First-principles data

r²SCAN with HSE06 band edges predicts that Li on Ca's site in CaMg3(CO3)4 [R32] (remark: further charges may be stable) has a number of unpaired electrons in the 0 charge state of 1 and a number of unpaired electrons in the -1 charge state of 0.00.

r²SCAN predicts that the (110) surface of Ba2AgMoO6 [C2/m] (ending in half a plane of Ag over BaO2) has a workfunction of 4.0 eV.